amorphous HfO$_{2}$ bearing 6.7 OH groups per square nanometer, surface Hf atom (bonded to 6 O, and to O of the adsorbate; 3.3 Å below the adsorbate-free surface's top heavy atom) beside intact adsorbed tBuOH, coverage 0.84 per nm² by HSE06 ΔSCF on r2SCAN+rVV10 geometries (remark: its lab check passed, but had no case like this; one small patch, and a learned potential made the glass; its calibration, in a metal, may not carry over; less sure for a transition metal in a compound) => core-level Hf 4f7/2 binding energy (from the vacuum level of the adsorbate-free surface, calibrated to one measured line) 20.81 eV